Calculated properties

According to HSE06 on r2SCAN geometries, an O atom (bonded to 1 In and 2 Ga; 3.66 Å from the defect) at interstitial H (charge -1; as H on metal; nearest metals Zn at 1.8 Å, Zn at 2.0 Å, Ga at 2.0 Å, Ga at 2.8 Å and Zn at 3.1 Å) in amorphous InGaZnO4 (cooled at 3 K/ps) (remark: such values missed their lab check; a learned potential made the glass; usually not the lowest form at this charge) has a ¹⁷O quadrupolar coupling constant C_Q of 5.81 MHz.